Calculations on F-doped 2H-MoS₂ (P63/mmc, 6.25% of S sites substituted, 2.3×10²¹ cm⁻³) (bulk layered host, neutral dopants in periodic supercell geometry, lattice held at undoped r2SCAN+rVV10 values, site sym. m, w/o SOC) with LAK on r2SCAN+rVV10 geometries (remark: not checked against measurements; another form is close in energy, and other methods may prefer it) yield a F character of the CBM of 1.6 % and a conduction-band-edge spin splitting ΔEc (minority − majority) of -0.013 eV.